compound  space group  case  functional  remark  initial modulus of elasticity [GPa]
Ru  #194  tensile axis ∥ [2-1-13], all other σij = 0  DFT-r2SCAN  -  530
Re  P63/mmc  in tension along [10-10], other stresses relaxed  DFT-r2SCAN  in r2SCAN the structure is unstable, or nearly so, even before it's strained  478
ZnS (zinc sulfide)  #186  wurtzite-type, stretched along [10-10] with transverse and shear stresses relaxed to zero  DFT-r2SCAN  -  95
TiO2  P42/mnm  rutile-type structure, in tension along [110], other stresses relaxed  DFT-r2SCAN  -  422
Fe-Al compound FeAl  #221  tensile axis ∥ [111], all other σij = 0  DFT-r2SCAN  a lower, probably false magnetic state was set aside  384